bare Cu(111), Br atom (bonded to 3 Cu of the surface) of reacted BrF3 (split into Br (on Cu) and 3 × F (on Cu)), coverage 1.14 per nm² | r²SCAN+rVV10 (remark: other products may be lower) | distance from Br to the nearest surface Cu atom 2.46 Å | maximum bond length r_max(Br–Cu_surf) 2.50 Å | height relative to the topmost heavy atom of the surface before adsorption 2.0 Å